Relaxed structures from a DFT study of acetic acid adsorbed on bare monoclinic ZrO2(001)

They can include metastable forms and reference structures, such as a clean host or a free molecule. Learned potentials proposed many of the starting structures, and made any amorphous part.

A slab (2 C, 4 H, 66 O and 32 Zr atoms), relaxed in r2SCAN+rVV10 with the first 24 atoms held:
104
Lattice="10.2553 0 0 0 10.4642 0 0 0 31" pbc="T T F"
O 4.068 3.734 5
O 9.196 3.734 5
O 4.068 8.966 5
O 9.196 8.966 5
O 1.314 1.067 5.239
O 6.441 1.067 5.239
O 1.314 6.299 5.239
O 6.441 6.299 5.239
Zr 2.827 5.001 5.897
Zr 7.954 5.001 5.897
Zr 2.827 10.233 5.897
Zr 7.954 10.233 5.897
Zr 0.121 2.426 6.085
Zr 5.249 2.426 6.085
Zr 0.121 7.658 6.085
Zr 5.249 7.658 6.085
O 1.55 3.726 6.686
O 6.678 3.726 6.686
O 1.55 8.959 6.686
O 6.678 8.959 6.686
O 3.697 1.302 6.989
O 8.825 1.302 6.989
O 3.697 6.534 6.989
O 8.825 6.534 6.989
O 3.947 3.99 7.613
O 9.083 3.984 7.606
O 3.95 9.217 7.627
O 9.082 9.228 7.597
O 6.074 6.794 7.938
O 0.927 1.586 7.974
O 6.064 1.563 7.98
O 0.943 6.808 7.951
Zr 2.484 2.841 8.51
Zr 7.621 2.837 8.506
Zr 2.483 8.073 8.518
Zr 7.629 8.055 8.485
Zr 4.818 0.222 8.829
Zr 9.927 0.242 8.816
Zr 4.802 5.483 8.792
Zr 9.959 5.456 8.798
O 6.333 4.168 9.339
O 1.242 9.444 9.34
O 1.222 4.158 9.376
O 6.321 9.343 9.386
O 3.276 1.332 9.741
O 3.286 6.566 9.719
O 8.431 6.555 9.701
O 8.383 1.325 9.752
O 8.716 3.878 10.229
O 8.754 9.132 10.172
O 3.597 3.912 10.253
O 3.63 9.148 10.283
O 0.584 6.312 10.583
O 5.708 6.342 10.586
O 5.641 1.017 10.68
O 0.515 1.074 10.666
Zr 7.195 4.986 11.132
Zr 2.077 5.03 11.189
Zr 7.197 10.154 11.186
Zr 2.098 10.274 11.165
Zr 9.59 7.673 11.415
Zr 4.401 2.413 11.469
Zr 9.452 2.36 11.522
Zr 4.488 7.659 11.494
O 5.896 3.717 12.014
O 0.921 8.871 11.964
O 0.65 3.813 12.089
O 5.972 8.915 12.194
O 3.006 6.535 12.347
O 8.133 6.46 12.302
O 7.979 1.16 12.405
O 2.828 1.372 12.383
O 8.488 9.037 12.805
O 8.274 3.871 12.912
O 3.11 4 12.967
O 3.191 9.295 13.076
O 0.325 6.731 13.224
O 5.457 6.652 13.24
O 0.07 1.536 13.348
O 5.24 1.607 13.325
Zr 1.564 2.809 13.847
Zr 7.137 7.68 13.821
Zr 6.697 2.883 13.934
Zr 9.444 5.257 13.912
Zr 1.639 8.121 13.885
Zr 8.979 0.187 14.14
Zr 4.062 5.504 14.054
Zr 3.864 0.458 14.153
O 0.387 9.44 14.687
O 5.478 4.214 14.786
O 0.551 4.167 14.861
O 8.196 6.383 14.915
O 7.924 1.71 14.99
O 2.968 6.912 14.977
O 7.282 9.454 15.003
O 2.645 1.649 15.069
O 5.133 10.129 15.486
H 4.815 7.895 15.64
O 5.789 7.959 15.664
C 6.184 9.379 15.874
C 6.587 9.605 17.305
H 6.946 0.166 17.398
H 7.377 8.91 17.581
H 5.726 9.464 17.957

A slab (2 C, 4 H, 66 O and 32 Zr atoms), relaxed in r2SCAN+rVV10 with the first 24 atoms held:
104
Lattice="10.2553 0 0 0 10.4642 0 0 0 31" pbc="T T F"
O 4.068 3.734 5
O 9.196 3.734 5
O 4.068 8.966 5
O 9.196 8.966 5
O 1.314 1.067 5.239
O 6.441 1.067 5.239
O 1.314 6.299 5.239
O 6.441 6.299 5.239
Zr 2.827 5.001 5.897
Zr 7.954 5.001 5.897
Zr 2.827 10.233 5.897
Zr 7.954 10.233 5.897
Zr 0.121 2.426 6.085
Zr 5.249 2.426 6.085
Zr 0.121 7.658 6.085
Zr 5.249 7.658 6.085
O 1.55 3.726 6.686
O 6.678 3.726 6.686
O 1.55 8.959 6.686
O 6.678 8.959 6.686
O 3.697 1.302 6.989
O 8.825 1.302 6.989
O 3.697 6.534 6.989
O 8.825 6.534 6.989
O 3.95 3.992 7.612
O 9.082 3.984 7.61
O 3.952 9.219 7.62
O 9.086 9.226 7.595
O 0.926 1.588 7.979
O 6.059 1.576 7.976
O 0.932 6.816 7.969
O 6.065 6.806 7.951
Zr 2.489 2.841 8.505
Zr 7.62 2.838 8.509
Zr 2.488 8.076 8.515
Zr 7.627 8.061 8.484
Zr 4.814 0.229 8.82
Zr 9.937 0.232 8.817
Zr 4.799 5.483 8.801
Zr 9.955 5.454 8.805
O 6.351 4.192 9.329
O 1.25 9.442 9.337
O 6.342 9.381 9.349
O 1.231 4.169 9.356
O 3.268 1.332 9.746
O 8.386 1.315 9.747
O 8.409 6.545 9.716
O 3.273 6.569 9.729
O 3.603 3.907 10.247
O 8.727 3.872 10.242
O 8.756 9.121 10.173
O 3.634 9.147 10.273
O 0.538 6.264 10.629
O 5.679 6.329 10.611
O 0.506 1.039 10.684
O 5.646 1.036 10.655
Zr 7.211 5.013 11.128
Zr 2.072 4.998 11.19
Zr 7.216 10.199 11.15
Zr 2.1 10.254 11.184
Zr 9.55 7.652 11.434
Zr 4.383 2.396 11.464
Zr 9.478 2.356 11.526
Zr 4.448 7.651 11.499
O 0.748 3.686 12.046
O 5.908 3.714 11.985
O 0.895 8.848 11.958
O 5.976 8.922 12.105
O 8.046 6.519 12.335
O 7.996 1.187 12.403
O 2.874 1.32 12.398
O 2.951 6.522 12.355
O 8.448 9.091 12.813
O 8.29 3.937 12.931
O 3.129 3.977 12.984
O 3.182 9.264 13.05
O 5.281 1.578 13.288
O 0.229 6.749 13.261
O 5.366 6.722 13.289
O 0.073 1.532 13.391
Zr 7.002 7.847 13.816
Zr 1.601 2.759 13.87
Zr 6.659 2.962 13.873
Zr 1.61 8.11 13.88
Zr 9.33 5.346 14.02
Zr 8.994 0.167 14.147
Zr 3.985 5.54 14.073
Zr 4.042 0.328 14.175
O 0.351 9.437 14.687
O 0.501 4.141 14.8
O 5.446 4.231 14.767
O 8.01 6.483 14.942
O 5.286 8.978 14.904
O 2.747 1.494 15.023
O 7.807 1.71 15.006
O 2.741 6.795 14.979
O 7.442 9.468 15.2
H 6.607 1.06 15.615
O 5.741 0.504 15.795
C 6.157 9.602 15.782
H 6.445 7.98 17.145
C 6.145 9.028 17.177
H 5.141 9.106 17.593
H 6.841 9.579 17.808

A slab (2 C, 4 H, 66 O and 32 Zr atoms), relaxed in r2SCAN+rVV10 with the first 24 atoms held:
104
Lattice="10.2553 0 0 0 10.4642 0 0 0 31" pbc="T T F"
O 4.068 3.734 5
O 9.196 3.734 5
O 4.068 8.966 5
O 9.196 8.966 5
O 1.314 1.067 5.239
O 6.441 1.067 5.239
O 1.314 6.299 5.239
O 6.441 6.299 5.239
Zr 2.827 5.001 5.897
Zr 7.954 5.001 5.897
Zr 2.827 10.233 5.897
Zr 7.954 10.233 5.897
Zr 0.121 2.426 6.085
Zr 5.249 2.426 6.085
Zr 0.121 7.658 6.085
Zr 5.249 7.658 6.085
O 1.55 3.726 6.686
O 6.678 3.726 6.686
O 1.55 8.959 6.686
O 6.678 8.959 6.686
O 3.697 1.302 6.989
O 8.825 1.302 6.989
O 3.697 6.534 6.989
O 8.825 6.534 6.989
O 3.963 3.996 7.569
O 9.085 3.988 7.616
O 3.956 9.212 7.604
O 9.08 9.23 7.617
O 0.927 1.577 7.975
O 6.064 1.576 7.956
O 0.926 6.809 7.992
O 6.054 6.82 7.974
Zr 2.513 2.824 8.473
Zr 7.631 2.822 8.502
Zr 2.494 8.07 8.509
Zr 7.621 8.065 8.503
Zr 4.837 0.211 8.802
Zr 9.93 0.244 8.821
Zr 4.796 5.465 8.8
Zr 9.944 5.45 8.835
O 6.384 4.212 9.305
O 1.222 9.418 9.342
O 1.216 4.14 9.358
O 6.371 9.389 9.359
O 3.288 1.303 9.705
O 8.39 1.305 9.722
O 3.237 6.534 9.754
O 8.384 6.551 9.756
O 3.648 3.881 10.106
O 8.77 3.893 10.25
O 3.596 9.088 10.226
O 8.744 9.116 10.25
O 5.7 1.042 10.591
O 0.534 1.066 10.697
O 0.486 6.247 10.703
O 5.616 6.268 10.668
Zr 2.122 4.959 11.142
Zr 7.208 5.004 11.118
Zr 2.085 10.203 11.144
Zr 7.229 10.261 11.174
Zr 4.448 2.425 11.39
Zr 4.322 7.573 11.545
Zr 9.512 7.639 11.489
Zr 9.614 2.473 11.551
O 6.08 3.579 11.912
O 0.766 8.894 12.004
O 5.802 9.018 12.044
O 0.886 3.72 12.142
O 2.971 1.251 12.311
O 8.131 1.298 12.358
O 2.798 6.434 12.425
O 7.914 6.568 12.415
O 3.423 3.868 12.674
O 3.126 9.143 12.906
O 8.35 4.019 12.979
O 8.236 9.224 12.957
O 5.38 1.527 13.232
O 0.082 6.751 13.441
O 5.172 6.814 13.355
O 0.204 1.696 13.485
Zr 2.038 2.64 13.801
Zr 6.586 8.141 13.832
Zr 6.767 2.849 13.865
Zr 1.568 8.098 13.93
Zr 4.184 0.12 13.958
Zr 9.162 0.305 14.076
Zr 8.835 5.681 14.062
Zr 3.775 5.367 14.195
O 5.567 4.215 14.653
O 0.342 9.454 14.756
O 2.951 1.228 14.95
O 2.286 4.197 14.942
O 5.561 9.439 14.861
O 7.856 1.482 14.994
O 2.792 6.991 15.003
O 7.702 6.941 15.097
O 8.614 4.406 15.802
H 7.41 6.283 16.317
C 7.933 4.535 16.867
O 7.301 5.609 17.14
H 7.652 2.495 17.26
C 7.873 3.406 17.822
H 8.867 3.271 18.255
H 7.145 3.588 18.605

A slab (2 C, 4 H, 66 O and 32 Zr atoms), relaxed in r2SCAN+rVV10 with the first 24 atoms held:
104
Lattice="10.2553 0 0 0 10.4642 0 0 0 31" pbc="T T F"
O 4.068 3.734 5
O 9.196 3.734 5
O 4.068 8.966 5
O 9.196 8.966 5
O 1.314 1.067 5.239
O 6.441 1.067 5.239
O 1.314 6.299 5.239
O 6.441 6.299 5.239
Zr 2.827 5.001 5.897
Zr 7.954 5.001 5.897
Zr 2.827 10.233 5.897
Zr 7.954 10.233 5.897
Zr 0.121 2.426 6.085
Zr 5.249 2.426 6.085
Zr 0.121 7.658 6.085
Zr 5.249 7.658 6.085
O 1.55 3.726 6.686
O 6.678 3.726 6.686
O 1.55 8.959 6.686
O 6.678 8.959 6.686
O 3.697 1.302 6.989
O 8.825 1.302 6.989
O 3.697 6.534 6.989
O 8.825 6.534 6.989
O 3.957 3.989 7.607
O 9.082 3.991 7.6
O 3.953 9.225 7.612
O 9.08 9.22 7.613
O 0.93 1.581 7.973
O 6.059 1.579 7.968
O 0.929 6.818 7.971
O 6.059 6.811 7.972
Zr 2.497 2.835 8.5
Zr 7.623 2.834 8.496
Zr 2.492 8.07 8.503
Zr 7.616 8.073 8.509
Zr 4.809 0.238 8.813
Zr 9.944 0.228 8.815
Zr 4.81 5.464 8.813
Zr 9.939 5.465 8.805
O 1.245 4.198 9.321
O 6.349 4.164 9.346
O 1.232 9.408 9.348
O 6.355 9.419 9.339
O 3.273 1.329 9.731
O 8.393 1.317 9.735
O 8.387 6.545 9.737
O 3.27 6.561 9.735
O 3.626 3.898 10.234
O 8.751 3.882 10.204
O 3.612 9.132 10.243
O 8.736 9.113 10.242
O 0.521 1.033 10.647
O 5.651 6.28 10.649
O 5.665 1.064 10.654
O 0.516 6.271 10.653
Zr 7.233 5.002 11.141
Zr 2.071 4.983 11.156
Zr 2.078 10.23 11.173
Zr 7.214 10.236 11.166
Zr 4.421 2.416 11.489
Zr 9.504 2.385 11.474
Zr 4.396 7.633 11.474
Zr 9.51 7.609 11.503
O 0.843 3.606 11.962
O 0.779 8.929 12.04
O 5.94 8.907 12.012
O 5.954 3.705 12.064
O 8.08 1.212 12.393
O 2.962 1.251 12.358
O 2.884 6.508 12.372
O 8.031 6.461 12.381
O 3.19 3.946 12.925
O 8.337 3.93 12.873
O 8.331 9.115 12.945
O 3.181 9.169 12.97
O 0.216 1.494 13.306
O 0.174 6.745 13.329
O 5.292 6.764 13.308
O 5.362 1.571 13.353
Zr 1.666 2.802 13.856
Zr 6.746 2.961 13.927
Zr 1.656 7.987 13.868
Zr 6.734 8.056 13.896
Zr 9.307 0.083 14.014
Zr 4.076 0.25 14.069
Zr 9.119 5.423 14.122
Zr 3.992 5.489 14.061
O 0.559 4.21 14.671
O 5.414 4.177 14.728
O 0.471 9.37 14.767
O 5.539 9.405 14.755
O 7.909 1.228 15.028
O 2.822 1.491 14.973
O 2.786 6.749 15.01
O 7.951 6.846 14.964
O 8.072 3.979 15.468
H 7.918 1.548 15.974
C 8.252 3.707 16.746
O 7.93 2.626 17.225
H 9.941 4.876 17.21
H 8.41 5.748 17.344
C 8.901 4.794 17.542
H 8.883 4.555 18.601

A slab (64 O and 32 Zr atoms), relaxed in r2SCAN+rVV10 with the first 24 atoms held:
96
Lattice="10.2553 0 0 0 10.4642 0 0 0 27" pbc="T T F"
O 4.068 3.734 5
O 9.196 3.734 5
O 4.068 8.966 5
O 9.196 8.966 5
O 1.314 1.067 5.239
O 6.441 1.067 5.239
O 1.314 6.299 5.239
O 6.441 6.299 5.239
Zr 2.827 5.001 5.897
Zr 7.954 5.001 5.897
Zr 2.827 10.233 5.897
Zr 7.954 10.233 5.897
Zr 0.121 2.426 6.085
Zr 5.249 2.426 6.085
Zr 0.121 7.658 6.085
Zr 5.249 7.658 6.085
O 1.55 3.726 6.686
O 6.678 3.726 6.686
O 1.55 8.959 6.686
O 6.678 8.959 6.686
O 3.697 1.302 6.989
O 8.825 1.302 6.989
O 3.697 6.534 6.989
O 8.825 6.534 6.989
O 3.95 3.999 7.619
O 9.084 3.979 7.604
O 3.954 9.218 7.631
O 9.089 9.227 7.567
O 0.927 1.586 7.971
O 6.056 1.576 7.986
O 0.94 6.806 7.954
O 6.058 6.807 7.97
Zr 2.49 2.834 8.504
Zr 7.62 2.84 8.511
Zr 2.499 8.052 8.509
Zr 7.639 8.056 8.474
Zr 4.82 0.224 8.837
Zr 9.915 0.238 8.792
Zr 9.969 5.441 8.802
Zr 4.8 5.481 8.821
O 6.347 4.186 9.341
O 1.25 9.444 9.308
O 1.239 4.151 9.368
O 6.343 9.371 9.359
O 8.422 6.537 9.703
O 3.274 6.554 9.725
O 3.263 1.329 9.75
O 8.367 1.303 9.75
O 8.78 9.115 10.107
O 8.727 3.857 10.227
O 3.614 3.898 10.257
O 3.634 9.14 10.301
O 0.58 6.277 10.588
O 0.492 1.047 10.656
O 5.63 1.03 10.688
O 5.673 6.311 10.685
Zr 7.222 4.981 11.138
Zr 2.054 10.244 11.109
Zr 7.251 10.187 11.146
Zr 2.089 5.016 11.197
Zr 9.579 7.656 11.391
Zr 4.41 2.423 11.475
Zr 9.451 2.343 11.555
Zr 4.489 7.684 11.561
O 0.971 8.812 11.934
O 5.897 3.691 12.003
O 0.678 3.77 12.066
O 6.003 8.955 12.138
O 8.101 6.486 12.304
O 7.929 1.2 12.421
O 2.827 1.312 12.396
O 3.008 6.508 12.362
O 8.549 9.095 12.672
O 8.259 3.913 12.903
O 3.098 3.979 12.986
O 0.256 6.728 13.212
O 3.225 9.218 13.178
O 0.047 1.562 13.354
O 5.226 1.559 13.407
O 5.335 6.912 13.474
Zr 7.16 7.869 13.796
Zr 1.461 2.878 13.879
Zr 6.695 2.896 13.936
Zr 1.587 8.076 13.908
Zr 3.718 0.509 14.041
Zr 9.316 5.341 13.967
Zr 4.018 5.543 14.092
Zr 8.88 0.139 14.207
O 0.362 9.424 14.673
O 5.47 4.24 14.762
O 0.433 4.198 14.875
O 8.085 6.468 14.942
O 7.347 9.451 14.911
O 7.909 1.774 15.002
O 2.74 6.757 15.003
O 2.585 1.639 15.07
